Simulation summary

According to r2SCAN, La4ON3 in Pm-3m has an elastic stiffness C11 of 238 GPa, an elastic stiffness C12 of 81.5 GPa and an elastic stiffness C44 of 68.0 GPa.
At the r2SCAN level, orthorhombic Na2SiN2 in Ibam shows an energy above the convex hull of 0.0 meV/atom, an atomisation energy per atom of 4.05 eV/atom and a crystallographic density Dx of 2.74 g/cm³.
At the r²SCAN+rVV10 shifted to the HSE06 gap level, monoclinic C14H10CdO6 in P2/c shows a n(589 nm) at 5° from c of 1.60, a RI at 589 nm (along b) of 1.89 and a refractive index at 589 nm for light polarized almost perpendicular to the bc plane of 2.11.
At the r2SCAN level, tetragonal MgAg6Ga in P4/mmm shows a real part of the dielectric constant at a wavelength of 633 nm of -18 and an imaginary part of the dielectric function at 633 nm of 8.3.
According to r2SCAN, monoclinic K3Ho(PO4)2 in P21/m has an average atomic basin volume of potassium from Bader analysis of 17.8 Å3, an average atomic basin volume of holmium from Bader analysis of 12.9 Å3, an average atomic basin volume of phosphorus from Bader analysis of 2.7 Å3 and an average atomic basin volume of oxygen from Bader analysis of 15.1 Å3.
According to r2SCAN, tetragonal NiPdP in P4/nmm has a ΔHf of -0.5 eV/atom.
According to r2SCAN, monoclinic K2Ti(O2)F4·H2O in P21/c has a K 3p electron count per atom (filled states) of 6.0, a K 3p-band center vs. VBM (occupied states) of -11.86 eV, a Ti 3d electron count per atom (filled states) of 1.8, a Ti 3d-band center vs. VBM (occupied states) of -4.30 eV, an O 2p electron count per atom (filled states) of 4.6 and an O 2p-band center vs. VBM (occupied states) of -3.64 eV.
At the r²SCAN+U+rVV10 level, trigonal InV2Cl6 in P-31m shows a magnetic moment of 0.6 μB/atom.
At the r2SCAN level, tetragonal BaCu6As4 in I4/mmm shows an average atomic basin volume of barium from Bader analysis of 26.2 Å3, an average atomic basin volume of copper from Bader analysis of 13.6 Å3 and an average atomic basin volume of arsenic from Bader analysis of 22.3 Å3.
At the r2SCAN level, cubic Sc12Ni6Si in Im-3 shows a closest Ni–Ni contact distance of 2.37 angstrom, a minimum Sc–Ni interatomic distance of 2.43 angstrom and a minimum Sc–Si interatomic distance of 3.13 angstrom.
According to r2SCAN, La3Mg7Ag4 in C2/m has a maximum ρλ over the transport axes of 32.7 ×10⁻¹⁶ Ω m².
At the r²SCAN+U level, triclinic TiW3(PO4)6 in P1 shows an incompressibility of 52 GPa.
At the r2SCAN level, CaCu in Cmcm shows a Cu quadrupolar coupling constant CQ (absolute value) of 16.1 MHz and a highest NQR transition frequency for Cu of 9.02 MHz.
At the r2SCAN level, tetragonal Mg5IrAg4 in P4/mmm shows an interband ε2 at 0.5 eV of 69, an interband ε2 at 0.75 eV of 35, an interband ε2 at 1 eV of 32, an interband ε2 at 1.25 eV of 19, an interband ε2 at 1.5 eV of 15 and an interband ε2 at 2 eV of 14.
According to r2SCAN, trigonal CsRb2K(TeO3)2 in P321 has a calculated Eg of 3.8 eV.
According to r2SCAN, CuRu2(P2O7)2 in P-1 has a Cu 3d electron count per atom (filled states) of 9.7, a centre of gravity of the occupied Cu 3d states with respect to the Fermi energy of -1.02 eV, a Ru 4d electron count per atom (filled states) of 6.0, a centre of gravity of the occupied Ru 4d states with respect to the Fermi energy of -3.04 eV, a P 3p electron count per atom (filled states) of 1.0 and a centre of gravity of the occupied P 3p states with respect to the Fermi energy of -7.40 eV.
At the r2SCAN level, 99Ru Mössbauer spectroscopy of monoclinic La4Ru2Ag in Cc shows an average isomer shift relative to Ru metal of 0.09 mm/s.
At the r2SCAN level, orthorhombic Ta3W in Immm shows a CIELAB lightness of 75, a CIE a* of 1, a colour coordinate b* of 0.00 and a chroma C* of 1.
According to r2SCAN, monoclinic Y5S7 in C2/m (remark: metallic, and in good metals electrons carry most of the heat) has an electronic heat conductivity λe at 300 K by the Wiedemann–Franz–Lorenz law of 9.5 W m-1 K-1, a B/G of 2.00, a compressional wave velocity of 5.81 km s⁻¹, a transverse elastic wave velocity vt of 3.18 km s⁻¹, a mean acoustic wave velocity of 3.55 km s⁻¹, a ΘD of 372 K and an amorphous limit of the lattice thermal conductivity of 0.84 W m-1 K-1.
According to r2SCAN, YCo3GeB in P6/mmm has a ⟨q_Bader⟩(Y) of 1.67 e, a ⟨q_Bader⟩(Co) of -0.31 e, a ⟨q_Bader⟩(Ge) of -0.31 e and a ⟨q_Bader⟩(B) of -0.44 e.
At the r2SCAN level, rhombohedral Y6CmO12 in R-3 shows a mn* parallel to the (001) plane of 2.7 m_e and a c-axis electron effective mass of 4.0 m_e.
At the r²SCAN+rVV10 level, rhombohedral Ba2NCl in R3m shows a mn* parallel to the (001) plane of 0.65 m_e and a c-axis electron effective mass of 0.81 m_e.
At the r²SCAN+rVV10 level, monoclinic Cs2Ac2HfS6 in C2/m shows a ⟨q_Bader⟩(Cs) of 0.82 e, a ⟨q_Bader⟩(Ac) of 2.06 e, a ⟨q_Bader⟩(Hf) of 2.29 e and a ⟨q_Bader⟩(S) of -1.34 e.
According to r²SCAN shifted to the HSE06 gap, monoclinic TlAcO3 in P21/m has a 589 nm refractive index along an indicatrix axis inclined at 3° to a of 2.08, a RI at 589 nm (along b) of 2.08 and a refractive index (589 nm, nearly ⊥ ab plane) of 2.20.
At the r²SCAN+rVV10 level, monoclinic K6HBr3Cl2 in C2/m shows a me* at 17° from the ab-plane normal of 1.1 m_e, an effective mass mn* for electrons 17° away from the a axis of 1.2 m_e and an electron effective mass along b of 1.5 m_e.
At the HSE06 level, monoclinic Mg5PaN5 in C2/m shows a calculated smallest direct gap of 0.74 eV, a calculated fundamental gap including spin–orbit effects of 0.50 eV and a calculated lowest direct bandgap including spin-orbit interaction of 0.50 eV.
According to r2SCAN, HfTaMn in I4mm has an interband ε2 at 3 eV of 25 and an interband ε2 at 5 eV of 10.
At the r2SCAN level, orthorhombic Mg2Ga2Al3 in Cmmm shows a plasma frequency ωp of 8.61 eV, a root mean square (RMS) electron velocity on the Fermi surface of 12.2 ×10⁵ m/s, a λ × ρ0 of 8.51 ×10⁻¹⁶ Ω m², a ħω_p,min of 8.21 eV, a maximum plasma frequency of 9.16 eV and a figure of merit ρλ along the optimal transport axis of 7.68 ×10⁻¹⁶ Ω m².
According to r²SCAN+rVV10, CuTa2Se6 in C2/m has an EFG tensor eigenvalue Vzz for Cu of -0.53 ×10²¹ V/m², a Cu quadrupolar asymmetry parameter ηQ of 0.63, a Cu quadrupolar coupling constant CQ (absolute value) of 2.83 MHz, a highest NQR transition frequency for Cu of 1.51 MHz, an EFG tensor eigenvalue Vzz for Ta of 10.6 ×10²¹ V/m² and a Ta quadrupolar asymmetry parameter ηQ of 0.92.
According to r2SCAN, tetragonal CaCu12 in I4/mmm has a closest Cu–Cu contact distance of 2.40 angstrom and a minimum Ca–Cu interatomic distance of 2.99 angstrom.
According to r2SCAN, orthorhombic SrAuAl2 in Cmcm has a ΔHf of -0.5 eV/atom.
At the r2SCAN level, cubic MoCr4Ru in F-43m shows a Mo 4d electron count per atom (filled states) of 5.2, a centre of gravity of the occupied Mo 4d states with respect to the Fermi energy of -2.42 eV, a Cr 3d electron count per atom (filled states) of 5.1, a centre of gravity of the occupied Cr 3d states with respect to the Fermi energy of -2.22 eV, a Ru 4d electron count per atom (filled states) of 7.2 and a centre of gravity of the occupied Ru 4d states with respect to the Fermi energy of -2.73 eV.